Computed values

non-crystalline InGaZnO₄, Ga atom (bonded to 4 O; 2.85 Å from the defect) at an O vacancy holding one H (charge +1; as H on metal; the missing O was bonded to 2 Ga and 1 Zn; nearest metals Ga at 1.8 Å, Zn at 2.0 Å, Ga at 2.8 Å, Zn at 3.2 Å and In at 3.3 Å) by LAK on r2SCAN geometries (remark: such values missed their lab check; a learned potential made the glass) -> ⁷¹Ga quadrupole coupling C_Q (eQV_zz/h) -23.8 MHz